Simulation summary

HSE06 gives SrMg2AsP (space group Cmmm, orthorhombic) (SL with (m, n) = (1, 1)) an E_form of -1.0 eV atom⁻¹. HSE06 predicts that Y6Ga2CN (space group P4/mmm) (1 + 1 superlattice) (remark: doubtful: it includes the strain energy of another functional's geometry) has an E_form of -0.9 eV atom⁻¹. LDA gives ordered Ba0.5Sr0.5NiS3 (space group P-3m1, trigonal) (SL with (m, n) = (2, 2)) (remark: doubtful: it includes the strain energy of another functional's geometry) an E_form of -1.0 eV atom⁻¹. PBEsol gives ScCo2AlGa (space group Cmmm, orthorhombic) (SL with (m, n) = (1, 1)) an E_form of -0.3 eV atom⁻¹. When Lu2O3 (cubic, Ia-3) is measured, the formation enthalpy is -1878.2 kJ/mol (298 K). PBEsol predicts that A-type lutetium oxide (space group P-3m1, trigonal) has an E_form of -3.6 eV atom⁻¹. PBEsol predicts that Ni2N (space group Pnnm) has an E_form of 0.1 eV atom⁻¹. PBEsol gives MoPt2 (space group Immm, orthorhombic) an E_form of -0.4 eV atom⁻¹. WC gives Na2SrSeS (space group P-3m1, trigonal) (SL with (m, n) = (4, 4)) (remark: doubtful: it includes the strain energy of another functional's geometry) an E_form of -1.6 eV atom⁻¹. r2SCAN gives Fe2CoNi2Ir7 (space group Cmm2, orthorhombic) (SL with (m, n) = (2, 2)) (remark: doubtful) an E_form of 0.0 eV atom⁻¹. PBEsol gives Pt2Mg3Ag3 (space group R-3m, rhombohedral) (SL with (m, n) = (2, 2)) an E_form of -0.3 eV atom⁻¹. MACE-MPA-0 (machine-learned potential) gives MgIrRuCoC (space group Pmm2, orthorhombic) (SL with (m, n) = (2, 2)) an E_form of -0.1 eV atom⁻¹. In experiments on MoB2 (hexagonal, P6/mmm), the formation enthalpy is -96.3 kJ/mol, or -0.333 eV/atom (298 K). r2SCAN predicts that β-MoB2 (space group R-3m) has an E_form of -0.4 eV atom⁻¹. PET-OMAD-S (machine-learned potential) predicts that Sb2As5P5 (space group Pc, monoclinic) (SL with (m, n) = (2, 2)) has an E_form of 0.1 eV atom⁻¹. r2SCAN predicts that CuInBr4 (space group I-4, tetragonal) has an E_form of -0.9 eV atom⁻¹. PBEsol predicts that NiRuAl3 (space group Cmmm) (1 + 1 superlattice) has an E_form of -0.6 eV atom⁻¹. PBEsol gives Cd2HfAlPd4 (space group P4/mmm, tetragonal) (SL with (m, n) = (1, 1)) an E_form of -0.6 eV atom⁻¹. PBEsol gives hafnium ditelluride (HfTe2) (space group P6_3mc, hexagonal) an E_form of -0.8 eV atom⁻¹. SevenNet-0 (machine-learned potential) predicts that TiCoCu (space group Cmcm, orthorhombic) (remark: doubtful: it relaxed to a cell whose proportions differ from the given one's by over 8%) has an E_form of -0.3 eV atom⁻¹. RPA@r²SCAN gives LiSeAsS (space group Pm, monoclinic) (remark: doubtful: it includes the strain energy of another functional's geometry) an E_form of -0.7 eV atom⁻¹. optPBE-vdW predicts that CaAu2Sn2 (space group C2/m, monoclinic) (remark: doubtful: it includes the strain energy of another functional's geometry) has an E_form of -0.5 eV atom⁻¹. SevenNet-l3i5 (machine-learned potential) gives TiCo2As2 (space group P-3m1, trigonal) an E_form of -0.5 eV atom⁻¹. PBEsol predicts that ordered BaMo0.5W0.5O4 (space group I-4, tetragonal) (SL with (m, n) = (1, 1)) has an E_form of -2.6 eV atom⁻¹. HSE06 predicts that RbAlAs (space group C2/m, monoclinic) has an E_form of -0.5 eV atom⁻¹. PET-OMat-S+D3(BJ) (machine-learned potential) predicts that CuPN2 (space group I-42d) has an E_form of -0.3 eV atom⁻¹.